DFT results

When Ga2TeS2 (space group I41md, no. 109) is calculated with DD-r2SCANH with spin-orbit coupling, the calculated band gap is 3.3 eV.
We ran DFT (r2SCAN) on Pu2O2Te (space group I4/mmm, no. 139) and found that its largest atomic moment is 4.35 μB, its magnetisation is 1.15 T, its size of the spin polarisation at Fermi level is 100 % and its lead of parallel spins over the best other order is 20 meV per magnetic atom.
When rock-salt YBi is calculated with r2SCAN+rVV10, the mean linear thermal expansion at 300 K in the full quasi-harmonic approximation by r2SCAN is 11.1 10⁻⁶/K and the share of the positive part of the expansion at 300 K that modes with a negative Grüneisen parameter cancel, by r2SCAN is 0.00 %.
We ran DFT (r2SCAN) on AuNbF6 (space group R-3, no. 148) and found that its net moment is 0.0 μB/atom.
We ran r2SCAN+rVV10 on IrNb9Se20 (space group P-1, no. 2) and found that its shear modulus is 25 GPa and its Young's modulus is 61 GPa.
We ran DFT (r2SCAN) on the (110) surface of Ru5ZnSn4 (space group P4/mmm) (remark: on (110), next to Ru, Sn and Zn) and found that its energy of N2's fragments side by side in r2SCAN is 0.74 eV.
We ran r2SCAN+U on HfVO4 (space group P2/c, no. 13) (element: O) and found that its energy of a vacancy of O in a face is 4.14 eV.
In the lab, YScO3 (phase not stated) shows a band gap of 5.8 eV (film, co-sputtered on Ge). We ran hybrid DFT (HSE06) on YScO3 (space group Pnma, no. 62) and found that its calculated band gap is 6.4 eV.
We ran hybrid DFT (HSE06) on RbPt2Se3 (space group R-3m, no. 166) and found that its calculated band gap is 1.7 eV.
We ran r2SCAN+rVV10 on the (100) Ga7BSe20 surface (space group Cm, no. 8) (remark: perhaps lowered by a distortion) and found that its surface energy is 0.2 J/m2.
We ran BEEF-vdW, on RPBE's structures on the (061) Hf3Zr6N surface (space group Cmc21, no. 36) (slab: large) and found that its adsorption energy of F by BEEF-vdW is -3.024 eV.
When AgZn2AlO4 (space group I-42m, no. 121) (carriers: electrons) is calculated with PBEsol, with the gap widened to HSE06's, the electronic permittivity with the gap widened to HSE06's is 4.0 and the static permittivity with the gap widened to HSE06's is 9.4.